First-principles data

Q: What does r2SCAN give for a Ga atom (bonded to 4 O; 2.76 Å from the defect) at an O vacancy holding one H (charge -1; as H on metal; the missing O was bonded to 1 In, 2 Ga and 1 Zn; nearest metals Zn at 1.8 Å, Ga at 2.2 Å, Ga at 2.4 Å, In at 2.5 Å and Ga at 2.9 Å) in am-InGaZnO4 (remark: not checked against measurements; a learned potential made the glass; it may ionize in a larger cell; metals trap two of the electrons, and in HSE06 such forms are almost never as stable as charge +1; includes a lasting rearrangement of the glass; without the cell's charged background, about 0.2 eV higher per unit of positive charge; with the core hole its sign may differ)?
A: The initial-state Ga 1s binding-energy shift (relative to its element's mean in the defect-free film) is -0.05 eV and the initial-state Ga 1s binding-energy shift (relative to the same atom without the defect) is 0.00 eV.

Q: What does LDA give for rutile-structured TiO2 with 2 aluminum substituted for titanium and 1 missing oxygen atom per 16 formula units (lowest arrangement found, (110) film at +1% biaxial strain, space group Cm, the ideal rutile cell's axes a ≤ b, single domain at 0 K and fixed strain) (remark: the same calculation in r2SCAN+rVV10 missed its lab check; the rutile cell can't hold a distortion that may lower it; for one orientation of the dopants; the cell is polar, so this may be a frozen ferroelectric's response; undoped rutile TiO2 comes out much too soft)?
A: The lowest principal static permittivity is 65.0, the middle principal static permittivity is 106 and the highest principal static permittivity is 202.

Task: estimate the rev-vdW-DF2 result for O absorbed interstitially just beneath the RhAl(110) surface with Al/Rh termination (the most weakly bound atom of an adsorbed layer of 5.3 O atoms/nm² (4 per cell), with the others left on the surface, most stable site 2.15 to 4.3 Å deep).
Answer: largest displacement of a host atom (in the cell, from all its O atoms together) 0.63 Å and strain energy of the host lattice (in the cell, from all its O atoms together) 2.58 eV

Q: What does r2SCAN+rVV10 give for the reaction C2H5O* → C2H5* + O* at a full inhibitor layer of ethanol (bound by EtOH → C2H5O* + ½ H2; 5.7 per nm²) on bare Ru(0001) (1.57 nm² cell) (remark: this method missed its lab check on layers' densities and losses; the reference surface relaxed to a lower form)?
A: The activation barrier is 1.47 eV.

Q: What does LDA give for boron-doped ZrO2 in the polar Pca2_1 phase, B on 12.5% of cation sites with compensating V_O on 3.12% of O sites (stress-free, one quasi-random Zr28B4O62 cell, single domain, axis 1 the long one and 3 along the polarization as counted from fluorite) (remark: not checked against measurements; the polar phase is strongly distorted)?
A: The elastic constant C11 is 313 GPa, the elastic constant C22 is 302 GPa, the elastic constant C33 is 349 GPa, the elastic constant C23 is 105 GPa, the elastic constant C13 is 111 GPa and the elastic constant C12 is 107 GPa.

Task: estimate the r2SCAN-D4//ωB97X-D3(BJ) result for the dipolar dissociation (DD) channel e⁻ + WF5Cl → F⁻ + [WF4Cl]⁺ + e⁻ (gas phase) (remark: not checked against measurements).
Answer: thermochemical threshold energy at 0 K 10.28 eV

Q: What does detailed balance with unit sticking on rev-vdW-DF2 give for adsorbed H2O on ε-TaN(10-11) (N termination) (remark: this method missed its lab check on binding energies)?
A: The log10 of the desorption rate constant in s⁻¹ (200 °C) is 2.8, the log10 of the desorption rate constant in s⁻¹ (300 °C) is 5.0 and the log10 of the desorption rate constant in s⁻¹ (400 °C) is 6.5.

Task: estimate the HSE06-D3(BJ)//r2SCAN+rVV10 result for MoCl5 adsorbed on a full inhibitor layer of phenylphosphonic acid (bound by PhPO3H2 + OH* → PC6H6O3* + H2O; 3.4 per nm²) on amorphous SiO2 surface bearing 4.1 OH groups per nm² (1.45 nm² cell) (remark: not checked against measurements; one patch of a glass that a learned potential made; the slab has a lower form).
Answer: molecular adsorption energy (negative if bound) -0.76 eV

Q: What does HSE06 ΔSCF on r2SCAN geometries give for the fluorine-sulfur pair (F_i–S_O) in monoclinic hafnium oxide (charge -1, on the O site with 3 Hf at 2.04 to 2.14 Å, atom: Hf with 6 O at 2.04 to 2.38 Å, 1 F at 2.14 Å and 1 S at 2.41 Å, 2.1 Å from the defect) (remark: such values missed their lab check, which had only other elements; the frozen core may make Hf's shifts 10 to 20% too large)?
A: The core-level Hf 4f binding-energy shift (relative to the perfect crystal) is -0.53 eV.

Task: estimate the transition-state theory on ωB97M-V//r2SCAN+rVV10 result for the reaction O-H* + Hf(NO3)4 → O-Hf(NO3)3* + HNO3 on OH/NH-covered β-Si3N4(0001), with 6.0 OH nm⁻² and 6.0 NH nm⁻² (1.50 nm² cell, gas at 10 Pa) (remark: r2SCAN+rVV10 missed its lab check on sticking probabilities; includes a surface proton's move; the slab has a lower form).
Answer: Arrhenius activation energy of the reaction from the adsorbed state (250 °C) 1.05 eV and log10 of the rate constant of the reaction from the adsorbed state in s⁻¹ (250 °C) 2.0

Task: estimate the a collision-limit estimate on ωB97M(2)//PBE0-D3(BJ) result for the gas-phase reaction P(NEt2)3 → P(NEt2)2 + NEt2 (remark: not checked against measurements).
Answer: log10 of an upper bound on the high-pressure rate constant in s⁻¹ (200 °C) -9.8, log10 of an upper bound on the high-pressure rate constant in s⁻¹ (300 °C) -4.4 and log10 of an upper bound on the high-pressure rate constant in s⁻¹ (400 °C) -0.6

Task: estimate the r2SCAN result for an O atom (bonded to 1 In and 2 Ga at 1.87 to 2.12 Å) in amorphous indium gallium oxide with an atomic In:Ga ratio of 1:5 (defect-free, quenched sample 1) (remark: such values missed their lab check; a learned potential made the glass).
Answer: quadrupole coupling C_Q of ¹⁷O 5.81 MHz and field-gradient asymmetry η 0.56

Q: What does PBE0-D3(BJ)//ωB97X-D3(BJ) give for the LaO⁺ + F + 2e⁻ channel in electron ionization of gaseous LaOF (remark: not checked against measurements)?
A: The thermochemical threshold energy at 0 K is 11.29 eV.

Task: estimate the RPBE//rev-vdW-DF2 result for the formation of CH3C(O)CHC(CH2)O* and H* from acac* on the Rh(211) slab (acac: acetylacetonate).
Answer: activation barrier from the adsorbed reactant 0.82 eV

Task: estimate the PBE0-D3(BJ)/SMD//B3LYP-D4 with no outer waters result for the aqueous conversion of C5H8O2 (singlet, protonated at C) to C5H8O2 (singlet, closed by a hydrogen bond from an acidic OH to another of its oxygens, protonated at carbonyl O) (ligand, in any protonation state: acetylacetonate) (remark: not checked against measurements).
Answer: standard Gibbs energy change at 25 °C -8.3 kJ/mol

Task: estimate the r2SCAN+rVV10//rev-vdW-DF2 result for layer of Cl adatoms on the (0001) surface of Co (0.85 nm² cell) (remark: not checked against measurements).
Answer: mean formation energy per adsorbate (1.2 per nm², against Cl2(g)) -2.71 eV, mean formation energy per adsorbate (2.4 per nm², against Cl2(g)) -2.71 eV, mean formation energy per adsorbate (4.7 per nm², against Cl2(g)) -2.66 eV, mean formation energy per adsorbate (5.9 per nm², against Cl2(g)) -2.62 eV, mean formation energy per adsorbate (7.1 per nm², against Cl2(g)) -2.56 eV and mean formation energy per adsorbate (8.2 per nm², against Cl2(g)) -2.50 eV